Compound, Symmetry, Case, Theory, Remark, Result
Cr6GaAs, Pm-3, "Si substituting for Ga, 1 in 4", TM, -, substitutional energy -1.29 eV
Pd4 Zr3, R-3, "Ni_Pd (site 2 of 3), 1 in every 16 substituted", r²SCAN, -, substitutional energy 0.98 eV
Mg2 Mn1 Se3(1 0 0) slab, Imm2, 8.4-Å-thick slab, r²SCAN, not the ground state, calculated E_gap 2.24 eV
Al2 As1 In2 Sb3, P3m1, -, r²SCAN, -, formation energy from the elements -0.28 eV/atom
Cd2 S3 Te1 Zn2, Cm, -, Stillinger-Weber (force field), -, compression modulus 69 GPa
Sc2FeAl4Ge2, I4/mmm, -, EV93, -, D(E) averaged from about 0.2 eV below to about 0.2 eV above EF 0.445 states/eV per atom
Al1 Ce1 Cu1, P-62m, -, HSE, doubtful: it includes the strain energy of another functional's geometry, formation energy from the elements -0.59 eV/atom
Pd1 Pt2 Zn3 Zr3, P31m, "Hg_Zn, 1 in every 9 substituted", SevenNet-l3i5 (machine-learned potential), -, substitutional energy 0.40 eV
Au1 In2 Ni2(1 0 0) slab, P4/mbm, 10.3-Å-thick slab, vdW-DF3-opt2, doubtful: it includes the strain energy of another functional's geometry, surface formation energy 1.54 J m-2
Hg1 Mg1 S2, Pmn21, -, PET-OMAD-S (machine-learned potential), -, atomic volume 23.8 A^3/atom
Al2 Ga3 N1 P4, Cm, -, GGA-PBEsol, -, calculated largest energy gap near the Fermi level 0.811 eV; calculated E_gap (HOMO-LUMO) 0.811 eV
ScSbNi2O6, R3, "Zn substituting for Ni (site 2 of 2), 1 in 8", HSE, -, calculated largest energy gap near the Fermi level 4.325 eV; calculated E_gap (HOMO-LUMO) 4.325 eV; total magnetic moment per cell 2 Bohr magnetons; largest on-site spin moment 1.701 Bohr magnetons
In2 O1 Sc6, Fm-3m, "Pb_In, 1 in every 8 substituted", HISS, -, D(E) averaged from about 0.4 eV below to about 0.4 eV above EF 0.867 states/eV per atom
Se4 Sr5 Te1(0 0 1) slab, I4/m, 6.3-Å-thick slab, HSEsol, -, calculated E_gap 3.18 eV
Co1 Ir2(0 0 1) slab, C2/m, 12.0-Å-thick slab, r²SCAN, -, WF 5.20 eV
Co2 Ni2 Ru1(1 0 0) slab, C2/m, 3.6-Å-thick slab, GGA-PBEsol, -, WF 4.97 eV
Ir3 Mg2 Zn3, Amm2, -, HSE, -, D(E) averaged from about 0.4 eV below to about 0.4 eV above EF 0.366 states/eV per atom
Fe4 Mn1 Ni2 Pt1(0 1 0) slab, Cm, 6.8-Å-thick slab, DFT-LDA, -, net spin moment 2.02 Bohr magnetons per atom
Ti4In, Immm, -, PET-MAD-S 1.6 (machine-learned potential), without LO-TO splitting, highest phonon wavenumber at q = 0 (without LO–TO splitting) 237 cm⁻¹
MnP-type WP(1 1 0) slab, Pnma, 5.6-Å-thick slab, r²SCAN, -, surface formation energy 2.34 J m-2
Pd2NiF8, C2/m, "(100) surface, 8.9 Å film", HISS, not the ground state, largest on-site spin moment 1.061 Bohr magnetons
Ag6 Mg1 Y1, C2/m, "Pb_Ag (next to 8 Ag, 3 Mg and 1 Y), 16.7% Pb substitution", DFT-LDA, -, D(E) averaged from about 0.4 eV below to about 0.4 eV above EF 0.351 states/eV per atom
As1 Hg1 P1(11-20) slab, R3m, 8.7-Å-thick slab, GGA-PBEsol, -, average nearest-neighbor distance 2.474 Å; film thickness t from the outermost nuclear positions 7.382 Å; minimum distance between any two atoms 2.278 Å
Ni1 Ti3, Pm-3n, "Hf_Ti, 1 in every 24 substituted", r²SCAN+SOC, -, D(E) averaged from about 0.4 eV below to about 0.4 eV above EF 1.216 states/eV per atom